First-principles data

With RPA@r²SCAN, we obtain for AlPt3Ni (Cm, #8) an energy of mixing from Ni4Al and Pt4Al in the I4/m structure of -77.72 meV/atom.